Simulation summary

ZrTaN2 [P63/mmc]; DFT-r2SCAN; ΔHf: -1.50 eV per atom